Simulation summary

Task: estimate the GW (G₀W₀@r2SCAN) result for AgBiCr2O8 (space group I-4).
Answer: calculated lowest direct bandgap 2.49 eV, quasiparticle weight at the valence band maximum 0.68, spectral weight of the quasiparticle peak at the CBM 0.70, bandgap calculated with spin–orbit coupling (SOC) 2.27 eV and calculated minimum vertical band gap in the presence of SOC 2.30 eV

Task: estimate the r2SCAN + spin-orbit coupling result for SrFeF5 (space group P21/c).
Answer: magnetocrystalline anisotropy constant 0.051 MJ/m³ and anisotropy energy E_ani 0.030 meV per magnetic atom

Task: estimate the r2SCAN result for HfPdAg (space group Cmcm) (remark: metallic, and in good metals electrons carry most of the heat).
Answer: Pugh's ratio B/G 2.62, longitudinal wave velocity 4.33 km/s, transverse sound velocity 2.18 km/s, mean acoustic wave velocity 2.44 km/s, Debye temperature (ΘD) 280 K and κL,min 0.72 W/m-K

Task: estimate the r2SCAN+U result for Ba2NiOsO6 (space group P-3m1).
Answer: slope of ln(magnetic moment) vs. ln(volume) 0.08 and bulk modulus 129 GPa